| crystal | symmetry | system | method | remark | result |
|---|---|---|---|---|---|
| bare Cu(111) surface | - | ordered monolayer of the phosphonic acid C12H11O3P (R-PO(OH)2 → RPO3H* + ½ H2, R = biphenyl-4-yl), Γ = 5.21 molecules nm⁻², 2/cell | optB88-vdW on rev-vdW-DF2 geometries | this kind of calculation missed its lab check; such changes were mostly too negative; noisy by about 0.05 eV | change in work function after coating (Δφ) -1.24 eV |
| the reaction cyclo[CCCH(O)CHCHCH]* + O* → cyclo[CCCCH(O)CHCH]* + OH* on Mo(321) | - | - | optB88-vdW//rev-vdW-DF2 | the same calculation in rev-vdW-DF2 missed its lab check | transition-state energy relative to the separately adsorbed reactants 1.96 eV |
| gaseous W(O)H⁻ | - | triplet, anion of: hydridooxotungsten | ωB97M-V//ωB97X-D3(BJ) | the singlet is spin-contaminated, so the true gap is probably about twice this | electronic energy of the singlet state with respect to the triplet state 0.31 eV |
| reaction TiCpCl* → TiCl* + (Cp)* on Si-terminated C54-TiSi2(111) precovered with 8.8 Si per nm² | - | periodic surface cell of 1.36 square nanometres | rev-vdW-DF2 | this method puts whole depositions too far uphill | energy change of the surface reaction, each species adsorbed on its own 0.87 eV |
| anatase titanium dioxide | I4_1/amd, no. 141 | Fe_Ti defect, charge 0, spin 2, about D2d symmetry, nucleus: O with 2 Ti at 1.91 to 1.95 Å and 1 Fe at 1.96 Å, 1.96 Å from the atom with the most spin, mean of 4 alike | HSE06 | - | principal component of A(¹⁷O) with the smallest absolute value -11.4 MHz; ¹⁷O principal hyperfine coupling constant (middle by magnitude) -13.4 MHz; largest-magnitude principal value of the ¹⁷O hyperfine tensor -16.4 MHz; A_iso^core(¹⁷O) 2.26 MHz |
| perovskite SrTiO3 with 6 Ti replaced by Hf in a supercell of 8 formula units | - | one special quasirandom structure, stress-free, space group P21, pseudo-cubic axes ordered a ≤ b ≤ c | r2SCAN+rVV10 | this method missed its lab check; the cell is polar, so this may be a frozen ferroelectric's response; omits the quantum motion that keeps real SrTiO3 non-polar | soft-mode frequency along the a axis 179 1/cm; soft-mode frequency ω_s in the b direction 191 1/cm; ω_soft (E ∥ c) 133 1/cm; soft-mode share of the a-axis lattice permittivity 0.11; fraction of the b-axis ionic permittivity due to the soft mode 0.11; proportion of the ionic dielectric response along c arising from the soft phonon 0.16 |
| gas-phase oxidative addition RhCp(CO) + SiH2Cl2 → Rh(SiH2Cl)CpCl(CO) | - | - | ωB97M-V//ωB97X-D3(BJ) | this method missed its lab check on transition metals' reaction enthalpies | molar reaction enthalpy Δ_rH at T = 298 K -146.2 kJ mol⁻¹; ΔG of reaction at 100 °C and 1 bar -78.5 kJ mol⁻¹; ΔG of reaction at 200 °C and 1 bar -59.6 kJ mol⁻¹; ΔG of reaction at 300 °C and 1 bar -40.9 kJ mol⁻¹; ΔG of reaction at 400 °C and 1 bar -22.1 kJ mol⁻¹ |
| Ti substituting for Cu at the (211) twin boundary in θ-CuAl2 | - | one solute atom per 0.74 nm² | RPBE | not checked against measurements; a lower, rearranged form isn't counted | solute-induced change in the work of separation per solute atom in the Rice-Wang model, lowest-energy site on either fracture surface (negative = embrittling) -0.09 eV |
| gallium zinc oxide (amorphous, 1 Ga per 5 Zn) | - | O atom (neighbours Ga at 1.88 Å (which has 4 O), Zn at 2.01 Å (4 O), Zn at 2.06 Å (4 O), Zn at 2.17 Å (4 O)), sample 1, generated by quenching, no defect introduced | LAK ΔSCF on r2SCAN geometries | not checked against measurements; a learned potential made the glass | ΔBE(O 1s) relative to the O mean in the defect-free film -0.02 eV |
| gas-phase dissociation Mo(iPr)Cl5⁻ → Mo(iPr)Cl4 + Cl⁻ | - | - | ωB97M-V//ωB97X-D3(BJ) | not checked against measurements | E_diss at 0 K 2.02 eV |
| Si(100)-2×1 fully covered by Br-Si-Si-Br dimers | - | one impact of a neutral 15 eV Ar atom, incident along the normal, aimed at a point 0.1 Å from the highest atom, which is Br, on a line that passes 0.10 Å from Br 2.1 Å above the top and 0.70 Å from Si at the top, slab at 0 K, depths below the host's highest atom, negative above it | r2SCAN molecular dynamics | one trajectory, not a mean | E_k(slab) after 66 fs 8.72 eV; E_k(slab) after 107.1 fs 5.70 eV; E_k(slab) after 527.1 fs 3.25 eV |
| the gas-phase dissociation CFBr⁺ → CBr⁺ + F | - | - | ωB97M-V//ωB97X-D3(BJ) | not checked against measurements | E_diss at 0 K 3.91 eV |